Calculated properties

HSE06 hybrid DFT gives a native O interstitial neighboring H in an interstitial position (O_i–H_i) in InGaZnO4 (space group P2/m) (ordered cation arrangement, net magnetization 1 μB (q = +2), 0 μB (q = +1), local-minimum rather than ground-state structure for q = +1) (remark: the pair isn't bound at some charges; one vibration describes it poorly; from an extrapolated curve; such barriers missed their lab check, and real ones can be far lower) an activation barrier for capture of an electron at charge +2, Marcus model of 0.22 eV and a hole capture barrier from Marcus theory (initial charge state +1) of 0.14 eV.
HISS predicts that Re in an interstitial position (Re_i) in Si (net magnetization 0 μB (q = +1), 1 μB (q = 0)) (remark: such barriers missed their lab check, and real ones can be far lower) has an activation barrier for capture of an electron at charge +1, Marcus model of 1.74 eV.
r2SCAN meta-GGA predicts that substitutional Os on the Hf site (Os_Hf) in baddeleyite-type HfO2 (net magnetization 1 μB (q = -1), 0 μB (q = -2)) (remark: the carrier changes its orbital on the way; the host also self-traps holes; such barriers missed their lab check, and real ones can be far lower) has a hole capture barrier from Marcus theory (initial charge state -2) of 1.95 eV.
HISS predicts that a vacancy of Zr in monoclinic ZrO2 (space group P21/c) (net spin 0 μB at charge -2 and 1 μB at charge -3, in a metastable form at charge -2) (remark: one charge is never the lowest (negative U); a lower electronic state was found; one vibration describes it poorly; from an extrapolated curve; such barriers missed their lab check, and real ones can be far lower) has an activation barrier for capture of an electron at charge -2, Marcus model of 0.00 eV.